Simulation summary

palladium monosilicide (PdSi) (Pnma, no. 62), fixed NiSi cell; DFT-PBEsol; mean nearest-neighbour distance 2.307 Å; Pd-site bond length averaged over the 10 nearest neighbours 2.465 Å
Cs2AuBiI6 (P4/mmm, no. 123); MACE-MPA-0 (machine-learned potential); VRH shear modulus G 7.04 GPa; modulus of elasticity (Hill average) 18.27 GPa; elastic tensor component C11 43.51 GPa; elastic tensor component C12 10.63 GPa; elastic tensor component C13 8.94 GPa; elastic tensor component C33 13.32 GPa
RbLaSn2O6 (P4/mmm, no. 123); SevenNet-l3i5 (machine-learned potential); mean atomic volume 14 A^3/atom
Al3As2Sb (P3m1); WC; enthalpy of formation -0.3 eV/atom
Sn3Al (P-6m2, no. 187); DFT-PBE; crystallographic density Dx 6.259 g/cm³; mean nearest-neighbour distance 3.196 Å; unit cell dimension a 3.253 Å; lattice parameter c 11.09 Å; Sn-site bond length averaged over the 12 nearest neighbours 3.331 Å
YLuN2 (P4/mmm, no. 123); revPBE (remark: doubtful: it includes the strain energy of another functional's geometry); enthalpy of formation -1.6 eV/atom
MgCd2ZnO4 (Pm, no. 6), (001) in-plane biaxial strain of +3.6%; PBE+D4; calculated electronic band gap 0.6 eV
tungsten triselenide (WSe3) (P4/mbm, no. 127), (001) plane strained biaxially by +1.5%, remaining dimensions unchanged; HSE06@PBE; calculated minimum direct energy gap 1.285 eV
ordered FeS0.5Se0.5 (P4/nmm, no. 129), (001) in-plane biaxial strain of -3%; r2SCAN+rVV10 (remark: doubtful); calculated electronic band gap 0.0 eV
Pb2BiTaO6 (P4/mmm, no. 123); SevenNet-0 (machine-learned potential); enthalpy of formation -1.6 eV/atom
Co3Pd (P-6m2); MACE-MPA-0 (machine-learned potential); mean atomic volume 12 A^3/atom
RbCuTiN2 (P-4m2, no. 115), -3% [100] uniaxial strain; DFT-r2SCAN; hole effective mass mh* harmonically averaged over directions 1.343 m₀; strain-induced change in total energy 7.308 meV per atom; stress along the uniaxial loading direction (positive for tension) -4.595 GPa